DFT results

| crystal | case | theory | remark | result |
|---|---|---|---|---|
| glassy Ga2O3 | Ga atom (bonded to 5 O at 1.85 to 2.23 Å), defect-free quenched configuration #3 | HSE06 on r²SCAN geometries | such values missed their lab check; a learned potential made the glass | C_Q (e²qQ/h) of ⁷¹Ga -17.6 MHz |
| amorphous InGaZnO4 with a low mass density of 4.75 g cm⁻³ | Ga atom (bonded to 4 O at 1.81 to 1.93 Å), defect-free quenched configuration #1 | LAK on r²SCAN geometries | such values missed their lab check; a learned potential made the glass | C_Q (e²qQ/h) of ⁷¹Ga 18.1 MHz |
| amorphous Ga-Zn oxide (Ga:Zn = 5:1) | Ga atom (bonded to 5 O; 3.45 Å from the defect) at interstitial H (charge -1; as a hydroxyl; nearest metals Ga at 2.6 Å, Zn at 2.7 Å, Ga at 3.1 Å, Ga at 3.2 Å and Ga at 3.3 Å) | HSE06 on r²SCAN geometries | such values missed their lab check; a learned potential made the glass; metals trap two of the electrons, and in HSE06 such forms are almost never as stable as charge +1; includes a lasting rearrangement of the glass | C_Q (e²qQ/h) of ⁷¹Ga -12.5 MHz |
| amorphous In-Ga oxide (In:Ga = 3:1) | Ga atom (bonded to 4 O; to 5 O without the defect; 2.81 Å from the defect) at interstitial H (charge +1; as a hydroxyl; nearest metals In at 2.6 Å, In at 2.6 Å, Ga at 2.8 Å, In at 2.8 Å and In at 3.2 Å) | HSE06 on r²SCAN geometries | such values missed their lab check; a learned potential made the glass; includes a lasting rearrangement of the glass | C_Q (e²qQ/h) of ⁷¹Ga 27.0 MHz |
| amorphous In-Ga oxide (In:Ga = 1:5) | Ga atom (bonded to 4 O; 3.43 Å from the defect) at an O vacancy (charge 0; the missing O was bonded to 3 Ga; nearest metals Ga at 1.5 Å, Ga at 1.6 Å, Ga at 2.3 Å, In at 3.1 Å and Ga at 3.4 Å) | LAK on r²SCAN geometries | such values missed their lab check; a learned potential made the glass | C_Q (e²qQ/h) of ⁷¹Ga 10.5 MHz |
| a-InGaZnO (In:Ga:Zn = 3:1:2) | Ga atom (bonded to 4 O at 1.80 to 1.87 Å), defect-free quenched configuration #3 | LAK on r²SCAN geometries | such values missed their lab check; a learned potential made the glass | C_Q (e²qQ/h) of ⁷¹Ga 9.7 MHz |
| a-InGaZnO (In:Ga:Zn = 2:3:1) | Ga atom (bonded to 4 O and 1 H; to 5 O without the defect; 1.87 Å from the defect) at an O vacancy holding one H (charge +1; as H on metal; the missing O was bonded to 1 In, 2 Ga and 1 Zn; nearest metals Ga at 2.0 Å, Ga at 2.2 Å, Zn at 2.2 Å, In at 2.6 Å and Ga at 2.9 Å) | DFT-r2SCAN | such values missed their lab check; a learned potential made the glass; includes a lasting rearrangement of the glass | C_Q (e²qQ/h) of ⁷¹Ga -12.2 MHz; asymmetry ηQ of the quadrupole coupling tensor 0.85 |
| a-InGaZnO (In:Ga:Zn = 1:2:1) | Ga atom (bonded to 4 O; to 5 O without the defect; 2.50 Å from the defect) at an O vacancy holding one H (charge +1; as H on metal; the missing O was bonded to 1 In, 2 Ga and 1 Zn; nearest metals Ga at 1.8 Å, In at 2.0 Å, Ga at 2.5 Å, Zn at 2.6 Å and Ga at 3.7 Å) | DFT-r2SCAN | such values missed their lab check; a learned potential made the glass | C_Q (e²qQ/h) of ⁷¹Ga -24.1 MHz; asymmetry ηQ of the quadrupole coupling tensor 0.20 |
| a-InGaZnO (In:Ga:Zn = 1:3:6) | Ga atom (bonded to 4 O; 3.14 Å from the defect) at interstitial H (charge +1; as a hydroxyl; nearest metals Ga at 2.4 Å, Zn at 2.4 Å, Ga at 2.6 Å, In at 2.9 Å and Ga at 3.1 Å) | DFT-r2SCAN | such values missed their lab check; a learned potential made the glass; the sign means little, as η is near 1 | C_Q (e²qQ/h) of ⁷¹Ga 25.8 MHz; asymmetry ηQ of the quadrupole coupling tensor 0.98 |
| a-InGaZnO (In:Ga:Zn = 2:1:3) | Ga atom (bonded to 5 O at 1.87 to 2.19 Å), defect-free quenched configuration #2 | r²SCAN with semicore states | such values missed their lab check; a learned potential made the glass; the sign means little, as η is near 1 | C_Q (e²qQ/h) of ⁷¹Ga -18.4 MHz |
| a-InGaZnO (In:Ga:Zn = 2:1:1) | Ga atom (bonded to 4 O; 3.34 Å from the defect) at an O vacancy holding one H (charge +1; as H on metal; the missing O was bonded to 1 In, 1 Ga and 1 Zn; nearest metals Ga at 1.8 Å, In at 2.3 Å, Zn at 2.6 Å, Ga at 3.3 Å and Zn at 3.5 Å) | DFT-r2SCAN | such values missed their lab check; a learned potential made the glass | C_Q (e²qQ/h) of ⁷¹Ga 16.6 MHz; asymmetry ηQ of the quadrupole coupling tensor 0.42 |
| a-InGaZnO (In:Ga:Zn = 10:1:1) | Ga atom (bonded to 5 O; 3.67 Å from the defect) at interstitial H (charge -1; as H on metal; nearest metals Zn at 1.8 Å, In at 2.0 Å, In at 2.1 Å, Zn at 3.2 Å and In at 3.3 Å) | HSE06 on r²SCAN geometries | such values missed their lab check; a learned potential made the glass; usually not the lowest form at this charge | C_Q (e²qQ/h) of ⁷¹Ga 7.0 MHz |
| a-InGaZnO (In:Ga:Zn = 5:1:3) | Ga atom (bonded to 4 O at 1.79 to 1.93 Å), defect-free quenched configuration #4 | DFT-r2SCAN | such values missed their lab check; a learned potential made the glass | C_Q (e²qQ/h) of ⁷¹Ga -20.6 MHz; asymmetry ηQ of the quadrupole coupling tensor 0.66 |
| a-InGaZnO (In:Ga:Zn = 2:2:1) | Ga atom (bonded to 5 O; 3.04 Å from the defect) at interstitial H (charge +1; as a hydroxyl; nearest metals Zn at 2.3 Å, Zn at 2.5 Å, In at 2.7 Å, Ga at 2.9 Å and Ga at 3.0 Å) | HSE06 on r²SCAN geometries | such values missed their lab check; a learned potential made the glass; includes a lasting rearrangement of the glass | C_Q (e²qQ/h) of ⁷¹Ga -10.7 MHz |
| amorphous In-Ga-Zn oxide (In:Ga:Zn = 1:3:2) | Ga atom (bonded to 4 O; 3.96 Å from the defect) at an O vacancy holding one H (charge -1; as H on metal; the missing O was bonded to 1 In, 1 Ga and 2 Zn; nearest metals Ga at 1.5 Å, Zn at 1.9 Å, Zn at 2.6 Å, In at 2.7 Å and Ga at 3.6 Å) | DFT-r2SCAN | such values missed their lab check; a learned potential made the glass; it may ionize in a larger cell; metals trap two of the electrons, and in HSE06 such forms are almost never as stable as charge +1; the sign means little, as η is near 1 | C_Q (e²qQ/h) of ⁷¹Ga 10.8 MHz; asymmetry ηQ of the quadrupole coupling tensor 0.92 |
| a-InGaZnO (In:Ga:Zn = 4:2:3) | Ga atom (bonded to 5 O; 3.95 Å from the defect) at an O vacancy (charge 0; the missing O was bonded to 3 In and 1 Zn; nearest metals In at 1.9 Å, In at 2.2 Å, Zn at 2.3 Å, In at 2.3 Å and Zn at 3.2 Å) | LAK on r²SCAN geometries | such values missed their lab check; a learned potential made the glass; it may ionize in a larger cell | C_Q (e²qQ/h) of ⁷¹Ga -5.8 MHz |